| compound | symmetry | system | experimental value | functional | remark | result |
|---|---|---|---|---|---|---|
| Be2 Hg1 Se4 Zn1 | I4̄2m | - | - | Boltzmann equation in r²SCAN+rVV10 | - | fraction of the phonon thermal conductivity carried by interband tunneling at 300 K (r2SCAN BTE) 2.05 %; lattice thermal conductivity anisotropy ratio κ_max/κ_min at 300 K (BTE, r2SCAN) 1.88; smallest principal value of the lattice thermal conductivity tensor at 300 K from the Boltzmann transport equation with r²SCAN 2.93 W m⁻¹ K⁻¹; mean relative spectral width of the phonon modes at 300 K from Boltzmann transport theory at the r²SCAN level 1.37 %; direction-averaged lattice contribution to the thermal conductivity at 300 K from Boltzmann transport theory at the r2SCAN level 4.65 W m⁻¹ K⁻¹; direction-averaged lattice thermal conductivity κ_L for 50 nm grains at 300 K from dispersion-corrected r2SCAN 2.3 W m⁻¹ K⁻¹ |
| Mg1 Te5 Zn4 | I4̄m2 | (100)-oriented surface | - | r²SCAN+rVV10 | - | E_surf 0.44 J m⁻² |
| Zr5AlSn2 | I4/mcm | (211) surface | - | GGA-PBEsol | - | vacuum work function 3.43 eV |
| Cd3 Mg1 S4 | I4̄2m | - | - | r²SCAN+rVV10 | - | shear modulus μ 17 GPa; Young's modulus of elasticity 47 GPa |
| cotunnite HfO2 | Pnma | - | HfO2 (phase not stated): density 10.2 g/cm³, cohesive energy 7.815 eV per atom (heats of formation) | r²SCAN | - | ρ 11.76 g/cm³; energy above the lowest-energy combination of other phases 116 meV per atom; atomization energy per atom 7.70 eV atom⁻¹ |
| In4SnSe8 | R3m | (01-12) surface | - | r²SCAN+rVV10 | - | E_surf 0.30 J m⁻² |
| chalcopyrite ZnSiAs₂ | - | - | refractive index 3.19 (chalcopyrite, at 10600 nm) | r²SCANh, of the electrons alone, at long wavelengths | - | n_max − n_min 0.023; refractive index n 3.195 |
| ZrO2 | P42/nmc | - | band gap 5.8 eV (tetragonal); ZrO2 (tetragonal, P42/nmc): smallest direct gap 5.87 eV (film, nanostructure, 5 nm layers in Al2O3 nanolaminate, Al2O3 absorption subtracted, optical transmission and reflection) | HSE | - | theoretical minimum direct energy gap 5.80 eV; theoretical E_g^SOC 5.71 eV |
| Ca1 N2 Zn2 | P3̄m1 | - | - | HSE | - | maximum directional lattice thermal conductivity κ_lat at T = 300 K (BTE with HSE06 force constants) 10.85 W m⁻¹ K⁻¹ |
| Mg1 Ru2 Sc3 | P4/mmm | - | - | r²SCAN, for the best-conducting or the mean polarisation | above a zero of ε1 at 2.36 eV that is too damped to count | first plasmon energy E_p (best-conducting or mean polarisation) 11.73 eV |
| PrTl2 | Cmmm | (131) surface | - | r²SCAN | - | E_surf 0.73 J m⁻² |
| Be1 Hg2 Te3 | Cc | - | - | HSE | - | volume 30.2 A^3/atom |